Calculated properties

[DFT-LDA] ordered Sb2Se2.5S0.5, 2D form: alloy formation energy referenced to the corresponding Sb2S3 and Sb2Se3 sheets = -4.191 meV atom⁻¹